Calculated properties

Compound & Case & Functional & Remark & Result \\
\hline
the aqueous reaction Si(NH2)3(NHSi(OH)3) + H2O → Si(NH2)4 + Si(OH)4 & undissociated molecules at 1 mol/L in pure water, no explicit solvent & ωB97M-V/SMD//B3LYP-D4 & checked against only a few measurements & Gibbs energy of reaction at 25 °C -32.6 kJ/mol; electronic energy of reaction -9.2 kJ/mol \\
reaction Si(OH)3(OP(O)(OH)2) + H2O2 = H3PO4 + Si(OH)3(OOH) (aqueous, as written) & purely implicit solvation in pure water, undissociated molecules at 1 M & LC-ωPBE-D3(BJ)/SMD//B3LYP-D4 & checked against only a few measurements & Gibbs energy of reaction at 25 °C 20.6 kJ/mol \\
aqueous-phase reaction between HF and SiF3(CH2Cl) forming CH3Cl and SiF4 & purely implicit solvation in pure water, undissociated molecules at 1 M & ωB97M-V/C-PCM//B3LYP-D4 & checked against only a few measurements & Gibbs energy of reaction at 25 °C -127.8 kJ/mol \\
reaction HCl + In(OH)2(NHInCl2(H2O))(H2O) → In(OH)2(NH2)(H2O) + InCl3(H2O) in water & purely implicit solvation in pure water, undissociated molecules at 1 M & ωB97M-V/SMD//B3LYP-D4 & checked against only a few measurements & Gibbs energy of reaction at 25 °C -71.1 kJ/mol; electronic energy of reaction -59.1 kJ/mol \\
aqueous-phase reaction between NH2OH and GeH2(OH)(GeH3) forming GeH2(OH)(ONH2) and GeH4 & purely implicit solvation in pure water, undissociated molecules at 1 M & ωB97M-V/SMD//B3LYP-D4 & checked against only a few measurements & Gibbs energy of reaction at 25 °C -10.2 kJ/mol; electronic energy of reaction -5.3 kJ/mol \\
the aqueous reaction HF + SiF3(SiH2PH2) → SiF4 + SiH3(PH2) & undissociated molecules at 1 mol/L in pure water, no explicit solvent & r²SCAN-D4/SMD//B3LYP-D4 & checked against only a few measurements; the continuum hydrates HF too weakly & Gibbs energy of reaction at 25 °C -130.8 kJ/mol \\
reaction Si(OH)3(OB(OH)2) + H2O2 = B(OH)3 + Si(OH)3(OOH) (aqueous, as written) & purely implicit solvation in pure water, undissociated molecules at 1 M & ωB97M-V/SMD//B3LYP-D4 & checked against only a few measurements & Gibbs energy of reaction at 25 °C 13.3 kJ/mol; electronic energy of reaction 19.0 kJ/mol \\
aqueous-phase reaction between HF and SiH2(OH)(GeH3) forming SiH2F(GeH3) and H2O & purely implicit solvation in pure water, undissociated molecules at 1 M & ωB97M-V/C-PCM//B3LYP-D4 & checked against only a few measurements & Gibbs energy of reaction at 25 °C -28.1 kJ/mol \\